Computed values

compound  system  method  remark  absolute ⁷¹Ga C_Q (highest of 10 sites where that metal is Ga) [MHz]  SD (1σ) of absolute ⁷¹Ga C_Q values (10 Ga sites) [MHz]
a-InGaZnO4 model prepared by cooling at 3 K/ps  metal with a share of the trapped electrons at interstitial H (charge -1; with two electrons trapped on metals)  r2SCAN meta-GGA  such values missed their lab check; a learned potential made the glass; some sites may ionize in a larger cell; most sites include a lasting rearrangement of the glass; most sites are probably less stable than at charge +1  28.5  6.7